Crystal	Space group	Method	Density of states within about 0.4 eV of the Fermi level [states/eV per atom]
Pd3Hf	Pm-3m, cubic	optB86b-vdW	0.533